When a Cl atom (bonded to 3 La of the surface) of the adsorbed product of the step HfCl4 → HfCl3* + Cl* on bare (0001)-oriented slab of hexagonal La2O3 (at a coverage of 0.83/nm²) is calculated with r2SCAN+rVV10 (remark: the product may have lower forms), the shortest Cl(adsorbate)–La(surface) bond length is 2.88 Å, the longest Cl–La bond length to the surface is 3.10 Å and the height relative to the topmost heavy atom of the surface before adsorption is 1.5 Å.